hexagonal wurtzite CdS (P6₃mc) containing 5.5×10²⁰ In per cm³ on Cd sites, 2.78% of them, non-SOC calculation, ordered array of charge-neutral dopants, undoped r2SCAN+rVV10 cell parameters by TASK on r2SCAN geometries (remark: not checked against measurements) → Fermi level position above the CBM (pristine host, same electron density, compensating jellium) 0.829 eV
breaking of the Si-O bond in a cluster model of SiO₂, Si(OSiH₃)F₂-OSiH₃, on reaction with HF₂⁻ in the aqueous phase, 4 additional explicit water molecules, 1 M etchant, associative mechanism by ωB97M-V/SMD//B3LYP-D4 (remark: this method missed its lab check) → electronic energy of the reactant complex relative to the isolated reactants -41.0 kJ mol⁻¹, ΔE_elec of TS1 (Si-F formation) vs. separated reactants -44.5 kJ mol⁻¹, electronic energy of adduct IM1 with respect to the separated reactants -72.0 kJ mol⁻¹, TS2 electronic energy relative to separated reactants (Si-F bond forming, H transfer) -47.4 kJ mol⁻¹, electronic energy of the adduct intermediate IM2 with respect to the separated reactants -86.6 kJ mol⁻¹, electronic energy of the third transition state (hydrogen transfer) with respect to the separated reactants -86.1 kJ mol⁻¹